DFT results

When InAs (F-43m) with Bi on 6.25% of the As sites (1.1×10²¹ cm⁻³) (periodic array of neutral dopants, at the undoped r2SCAN+rVV10 lattice, no spin-orbit coupling) is calculated with TASK on r²SCAN geometries (remark: not checked against measurements), the mean energy of the Bi p level in the valence band (above the valence band edge) is -0.94 eV, the bottom of the Bi p level in the valence band (above the valence band edge) is -1.18 eV, the top of the Bi p level in the valence band (above the valence band edge) is -0.80 eV, the filling of the Bi p level in the valence band is 100 % and the share on Bi of the Bi p level in the valence band is 28 %. When InP (F-43m) with Bi on 6.25% of the P sites (1.2×10²¹ cm⁻³) (periodic array of neutral dopants, at the undoped r2SCAN+rVV10 lattice, no spin-orbit coupling) is calculated with r2SCAN (remark: not checked against measurements), the mean energy of the Bi p level in the valence band (above the valence band edge) is -0.77 eV, the bottom of the Bi p level in the valence band (above the valence band edge) is -1.03 eV, the top of the Bi p level in the valence band (above the valence band edge) is -0.66 eV, the filling of the Bi p level in the valence band is 100 % and the share on Bi of the Bi p level in the valence band is 28 %. When 3C-SiC (F-43m) with Bi on 3.7% of the C sites (1.8×10²¹ cm⁻³) (periodic array of neutral dopants, at the undoped r2SCAN lattice, no spin-orbit coupling) is calculated with HSE06 on r²SCAN geometries (remark: not checked against measurements; the valence band edge is ill-defined), the mean energy of the Bi p level in the valence band (above the valence band edge) is -0.75 eV, the bottom of the Bi p level in the valence band (above the valence band edge) is -0.82 eV, the top of the Bi p level in the valence band (above the valence band edge) is -0.70 eV, the filling of the Bi p level in the valence band is 100 % and the share on Bi of the Bi p level in the valence band is 40 %. When InP (F-43m) with Bi on 3.12% of the P sites (6.1×10²⁰ cm⁻³) (periodic array of neutral dopants, at the undoped r2SCAN+rVV10 lattice, no spin-orbit coupling) is calculated with HSE06 on r²SCAN geometries (remark: not checked against measurements), the mean energy of the Bi p level in the valence band (above the valence band edge) is -0.75 eV, the bottom of the Bi p level in the valence band (above the valence band edge) is -0.75 eV, the top of the Bi p level in the valence band (above the valence band edge) is -0.75 eV, the filling of the Bi p level in the valence band is 100 % and the share on Bi of the Bi p level in the valence band is 26 %.